DFT results

With TPSS, we obtain for SnSi5C6 in P3m1, trigonal (+1.5% uniaxial strain along [0001]) a theoretical lowest direct bandgap of 2.260 eV.